Computed values

formula  symmetry  functional  remark  result  experiment
AlGeTe3  P-31m  DFT (r2SCAN)  -  G-modulus 13 GPa; E 31 GPa  -
Ge/AlP0.6875Sb0.3125 heterostructure on Ge(110)  -  HSE06 with spin–orbit coupling  -  valence band offset Ev(Ge) − Ev(AlP0.6875Sb0.3125) 0.870 eV; calculated energy gap of Ge 0.716 eV; calculated energy gap of AlP0.6875Sb0.3125 1.40 eV  -
GeSb2Te4(0001) grown on CdCN2(01-12)  -  r²SCAN+rVV10  -  work of separation W_sep 0.395 J m⁻²; minimum interfacial distance 3.18 Å; interfacial dipole -0.252 eV  -
RbTmS2(10-14) with a ZrS2(0001) overlayer  -  r²SCAN+rVV10 with HSE06 band edges  4f levels left out  valence band offset Ev(ZrS2) − Ev(RbTmS2) -1.08 eV; conduction band offset Ec(ZrS2) − Ec(RbTmS2) -2.59 eV  -
Pd3B(010)/AgAlS2(103)  -  r²SCAN+rVV10 with HSE06 band edges  this method failed a lab check: a barrier's change between two metals on one substrate  φBn 1.73 eV; φBp 1.46 eV  -
Pt(110)/cubic HfO2(110), coincidence cell 4  -  r²SCAN+rVV10 with HSE06 band edges  this method failed a lab check: a barrier's change between two metals on one substrate  φBn 2.65 eV; φBp 2.78 eV  Pt on HfO2: Schottky barrier for electrons = 3.3 eV (film, from band gap minus valence band offset, XPS), Schottky barrier for holes = 2.8 eV (film, 298 K, insulator valence band top to Pt Fermi level, XPS valence band spectra)
In0.8125Al0.1875As/InAs0.4375P0.5625 heterostructure on In0.4375Ga0.5625As(001)  -  HSE06 with spin–orbit coupling  -  conduction band offset Ec(InAs0.4375P0.5625) − Ec(In0.8125Al0.1875As) -0.00735 eV; valence band offset Ev(In0.8125Al0.1875As) − Ev(InAs0.4375P0.5625) 0.148 eV; calculated energy gap of In0.8125Al0.1875As 0.761 eV; calculated energy gap of InAs0.4375P0.5625 0.901 eV  -
4H-SiC channel with an a-Al0.8Ga0.2O1.5 dielectric  -  dielectric-dependent PBE0  a learned potential made the glass  calculated band-gap energy of the gate insulator 6.60 eV  -
P-6m2 TaN(10-10) on I-43d Bi4Si3O12(110)  -  r²SCAN+rVV10  this method failed a lab check: work of separation  work of separation W_sep 0.807 J m⁻²  -
AlGaAs2(100) [zincblende (110)] grown on HoN(100)  -  r²SCAN+rVV10  -  work of separation W_sep 0.906 J m⁻²; minimum interfacial distance 1.93 Å; interfacial dipole 2.07 eV  -
Ti2NbAl5  I4/mmm  DFT (r2SCAN)  -  G-modulus 83 GPa; E 204 GPa  -
PtSe2 monolayer contacted by CoSi2(111)  -  r²SCAN+rVV10  -  unrelaxed work of adhesion 0.724 J m⁻²; vertical separation dz at the interface 2.51 Å; contact work function 5.24 eV; vacuum level (VL) shift due to the added sheet -0.389 eV  -
Ba2ZnN2(001) grown on ZnAl2Te4(100)  -  r²SCAN+rVV10  -  work of separation W_sep 0.461 J m⁻²; minimum interfacial distance 2.97 Å; interfacial dipole -3.03 eV  -
FePt(100)/InGa3N4(010) [wurtzite (11-20)]  -  r²SCAN+rVV10 with HSE06 band edges  this method failed a lab check: a barrier's change between two metals on one substrate  φBn 0.599 eV; φBp 1.59 eV  -
SiGe(110) covered by NiGe  -  r²SCAN with HSE06 band edges  -  φBn 0.702 eV; φBp 0.332 eV  -
LaSeF(10-10) grown on NaBr(100)  -  r²SCAN+rVV10  -  work of separation W_sep 0.516 J m⁻²; minimum interfacial distance 2.10 Å; interfacial dipole 0.126 eV  -
Mg2Sn(110) grown on Rb2PtCl6(110)  -  r²SCAN+rVV10  -  work of separation W_sep 1.11 J m⁻²; minimum interfacial distance 2.39 Å; interfacial dipole -1.11 eV  -
Cu2SnTe3(101) grown on tetragonal HfO2(101), coincidence cell 2  -  r²SCAN+rVV10  -  minimum interfacial distance 2.04 Å; interfacial dipole -0.0800 eV  -
RbTbSe2(0001) grown on MnTe(0001), coincidence cell 2  -  r²SCAN+rVV10  -  work of separation W_sep 0.312 J m⁻²; minimum interfacial distance 3.90 Å; interfacial dipole -3.06 eV  -
SrAg5(11-21)/GdTaO4(001)  -  r²SCAN+rVV10 with HSE06 band edges  this method failed a lab check: a barrier's change between two metals on one substrate; 4f levels left out  φBn 0.939 eV; φBp 4.66 eV  -
F-43m ZnTe(110) on R-3c Al2O3(0001)  -  r²SCAN+rVV10 with HSE06 band edges  -  valence band offset Ev(ZnTe) − Ev(Al2O3) 2.62 eV; conduction band offset Ec(ZnTe) − Ec(Al2O3) -3.54 eV  -
LaB6(111) grown on BaMg2As2(0001)  -  r²SCAN+rVV10  this method failed a lab check: work of separation  work of separation W_sep 0.797 J m⁻²  -
SnO monolayer contacted by PtTe  -  r²SCAN+rVV10 with HSE06 band edges  this method failed a lab check: a barrier's change between two contacts, against spectra  φBn 2.36 eV; φBp 1.63 eV  -
V3Sb(110) grown on K2PtS2(001), coincidence cell 3  -  r²SCAN+rVV10  this method failed a lab check: work of separation  work of separation W_sep 1.17 J m⁻²  -